With r2SCAN+rVV10 shifted to the HSE06 gap, we obtain for Cs5AuBr4 (space group I4/mmm) a long-wavelength index of refraction of 1.74, an ε_∞ of 3.03, a refractive index at 589 nm of 1.80, a Δn (long-wavelength limit) of 0.012, a Δn(589 nm) of 0.025 and an Abbe coefficient of 15.
Calculations on NaAgPuSe3 (space group Cmcm) with r2SCAN+rVV10 shifted to the HSE06 gap yield a long-wavelength index of refraction of 3.05, an ε_∞ of 9.29, a refractive index at 589 nm of 2.76, a Δn (long-wavelength limit) of 0.592, a Δn(589 nm) of 0.110 and an E_onset (direct absorption, α = 1/μm) of 1.18 eV.
With r2SCAN+rVV10 shifted to the HSE06 gap, we obtain for Y2(CO3)2(C2O4)·2H2O (space group Cmcm) a long-wavelength index of refraction of 1.56, an ε_∞ of 2.43, a refractive index at 589 nm of 1.57, a Δn (long-wavelength limit) of 0.046, a Δn(589 nm) of 0.050 and an Abbe coefficient of 57.
Calculations on Ba3YRhO6 (space group R-3c) with r2SCAN shifted to the HSE06 gap yield a long-wavelength index of refraction of 2.10, an ε_∞ of 4.40, a refractive index at 589 nm of 2.15, a Δn (long-wavelength limit) of 0.099, a Δn(589 nm) of 0.114 and an Abbe coefficient of 26.
With r2SCAN+rVV10 shifted to the HSE06 gap, we obtain for K2Y2PuS6 (space group C2/m) a long-wavelength index of refraction of 2.16, an ε_∞ of 4.64, a refractive index at 589 nm of 2.32, a Δn (long-wavelength limit) of 0.225, a Δn(589 nm) of 0.404 and an E_onset (direct absorption, α = 1/μm) of 2.23 eV.
With r2SCAN+rVV10 shifted to the HSE06 gap, we obtain for RbKTl2Te2 (space group P-3m1) a long-wavelength index of refraction of 2.90, an ε_∞ of 8.43, a refractive index at 589 nm of 3.69, a Δn (long-wavelength limit) of 0.095, a Δn(589 nm) of 0.154 and an E_onset (direct absorption, α = 1/μm) of 2.07 eV.
Calculations on chalcopyrite CuBS2 with r2SCAN shifted to the HSE06 gap yield a long-wavelength index of refraction of 2.68, an ε_∞ of 7.17, a refractive index at 589 nm of 2.82, a Δn (long-wavelength limit) of 0.035, a Δn(589 nm) of 0.038 and an Abbe coefficient of 15.
With r2SCAN shifted to the HSE06 gap, we obtain for Cs2GeP4O13 (space group P-1) a long-wavelength index of refraction of 1.59, an ε_∞ of 2.52, a refractive index at 589 nm of 1.60, a Δn (long-wavelength limit) of 0.022, a Δn(589 nm) of 0.023 and an Abbe coefficient of 76.
Calculations on CsMn2PuCl8 (space group R-3) with r2SCAN+U+rVV10 shifted to the HSE06 gap yield a long-wavelength index of refraction of 1.68, an ε_∞ of 2.83, a refractive index at 589 nm of 1.70, a Δn (long-wavelength limit) of 0.015, a Δn(589 nm) of 0.016 and an Abbe coefficient of 51.
Calculations on PmBiPa2O8 (space group Pmmm) with r2SCAN shifted to the HSE06 gap yield a long-wavelength index of refraction of 2.30, an ε_∞ of 5.31, a refractive index at 589 nm of 2.38, a Δn (long-wavelength limit) of 0.013, a Δn(589 nm) of 0.016 and an Abbe coefficient of 22.
With r2SCAN+U shifted to the HSE06 gap, we obtain for CeEu2TaO6 (space group P2_1/c) a long-wavelength index of refraction of 2.26, an ε_∞ of 5.13, a refractive index at 589 nm of 2.65, a Δn (long-wavelength limit) of 0.039, a Δn(589 nm) of 0.115 and an E_onset (direct absorption, α = 1/μm) of 2.21 eV.
With r2SCAN+rVV10 shifted to the HSE06 gap, we obtain for FrCeS2 (space group R-3m) a long-wavelength index of refraction of 2.04, an ε_∞ of 4.15, a refractive index at 589 nm of 2.10, a Δn (long-wavelength limit) of 0.062, a Δn(589 nm) of 0.073 and an Abbe coefficient of 21.